Calculated properties

Within r²SCAN, initial state alone, monoclinic Ta2PdS6 (#12) (element: S) is found to have a mean initial-state EB(S 2p3/2) of 161.22 eV and a range of initial-state S 2p3/2 binding energies across sites of 0.36 eV. Within r²SCAN, initial state alone, tetragonal LiZnPS4 (#82) (element: S) is found to have a mean initial-state EB(S 2p3/2) of 160.13 eV and a range of initial-state S 2p3/2 binding energies across sites of 0.00 eV.